Simulation summary

Crystal	Space group	Case	Functional	Remark	Result
O4Sn3Zn	No. 38	(001) in-plane biaxial strain of -2%	HSE06+D3	-	lattice constant a 3.802 Å; b-axis lattice constant 7.272 Å; c-axis length 9.745 Å; mass density 5.985 g/cm3; average nearest-neighbor distance ⟨d_NN⟩ 2.075 Å; shortest Zn–X distance (X in the first shell) 1.975 Å
ordered MgS0.5Se0.5	No. 122	-	PBE0	-	calculated lowest direct bandgap 4.630 eV
PbTe2	I4/mcm	-	PBEsol	-	atomic volume 32 Å³/atom
AsCa2ClMg2Se2	No. 44	-	PBEsol	doubtful: two programs disagree under PBEsol	static dielectric constant ε_0 28
CuMg2Sn	No. 216	-	PET-MAD-S 1.6 (machine-learned potential)	-	min. optical phonon freq. at Γ (imag. as negative) 56.02 cm-1
Au2Zn3	No. 166	-	r²SCAN	-	calculated energy gap 0.0 eV
Cu2AlBSe4	I-4	-3% uniaxial strain along [001]	evGW0@PBEsol	-	calculated energy gap 2.3 eV
orthorhombic CuGeO3	Pmma	-	vdW-DF2	not the ground state	net magnetic moment μ 0.0 μ_B/atom
Au2CaPt	No. 123	-	r²SCAN	-	lattice constant a 4.192 Å; c-axis length 4.158 Å; mass density 14.30 g/cm3; average nearest-neighbor distance ⟨d_NN⟩ 2.952 Å
Ag2CdGeSe2Te2	C2	+1% uniaxial strain along [010]	PET-MAD-S 1.6 (machine-learned potential)	-	min. optical phonon freq. at Γ (imag. as negative) 30.32 cm-1
GaPSeSi	No. 156	constrained to the GaPSiS lattice	HSE06+D3(BJ)	-	calculated energy gap 1.1 eV
ordered Mo0.25W0.75O3	No. 1	-	HSE06	-	transverse acoustic velocity v_T in polycrystalline form 2.374 km/s; θ_D from elastic constants 327.2 K